Simulation summary

Q: What does r2SCAN with a full core hole give for an O atom (neighbours In at 2.03 Å (which has 5 O), In at 2.09 Å (6 O), In at 2.16 Å (4 O); 3.35 Å from the defect) at an O vacancy (charge 0; the missing O was bonded to 3 In and 1 Ga; nearest metals In at 1.7 Å, Ga at 1.8 Å, In at 2.4 Å, In at 2.6 Å and Zn at 3.3 Å) in amorphous InGaZnO4 of low density (5.53 g/cm³) (remark: such values missed their lab check; a learned potential made the glass)?
A: The oxygen K-edge absorption threshold shift ΔE relative to the same atom in the absence of the defect is -0.22 eV and the centre-of-gravity shift of the O K-edge absorption spectrum with respect to the same atom in the defect-free cell is 0.15 eV.